rev-vdW-DF2 predicts that adsorbed CH3O on Ru(0001) (cyclopentadienyl precoverage 1.9 nm⁻²) (periodic surface cell of 1.59 square nanometres) has a minimum bond length from adsorbed-species oxygen to surface ruthenium of 2.15 Å, an intra-adsorbate C–H bond length of 1.10 Å and an intra-adsorbate C–O bond length of 1.42 Å.